Calculated properties

Q: What does transition-state theory on HSE06-D3(BJ)//r²SCAN+rVV10 give for hexafluoroacetylacetone (enol) adsorbed on methylated amorphous SiO2 (a model of SiOCH), with 2.8 Si-CH3 and 1.4 OH per nm² (1.45 nm² cell, gas at 10 Pa) (remark: not checked against measurements; one patch of a glass that a learned potential made; the slab may have a lower form)?
A: The log10 of the equilibrium fractional coverage by the intact molecule at 250 °C, ignoring reactions is -7.6.